First-principles data

[revPBE+D3(BJ)] trigonal ordered In0.5Al0.5N(11-20) surface in P3m1, no. 156, 10.0-Å-thick slab: E_vac − E_VBM = 5.21 eV
[AM05] MgCuZn in Imma, Cd substituting for Mg, 8.33% Cd: mean density of states in a window of roughly ±0.4 eV centred on EF = 0.258 states/eV per atom